Crystal	Space group	Case	Theory	Remark	Result
alpha-aluminium fluoride	R$\bar{3}$c	Cu at the Al position (CuAl)	r2SCAN	-	distance from the Cu atom to its nearest neighbour, F (charge -1) 1.90 Å; displacement of the Cu atom from the lattice site (charge -1) 0.00 Å; distance from the Cu atom to its nearest neighbour, F (charge -2) 2.10 Å; displacement of the Cu atom from the lattice site (charge -2) 0.01 Å
fluorite calcium fluoride	-	Cu at the Ca position (CuCa)	DD-RSH-CAM	this charge state isn't settled	distance from the Cu atom to its nearest neighbour, F (charge +3) 1.83 Å; displacement of the Cu atom from the lattice site (charge +3) 0.47 Å; distance from the Cu atom to its nearest neighbour, F (charge +2) 1.84 Å; displacement of the Cu atom from the lattice site (charge +2) 0.54 Å; distance from the Cu atom to its nearest neighbour, F (charge +1) 1.87 Å; displacement of the Cu atom from the lattice site (charge +1) 0.00 Å
beta-yttrium fluoride	-	Cu at the Y position (CuY)	r2SCAN	this charge state isn't settled	distance from the Cu atom to its nearest neighbour, F (charge -1) 1.92 Å; displacement of the Cu atom from the lattice site (charge -1) 0.83 Å; distance from the Cu atom to its nearest neighbour, F (charge -4) 2.14 Å; displacement of the Cu atom from the lattice site (charge -4) 1.29 Å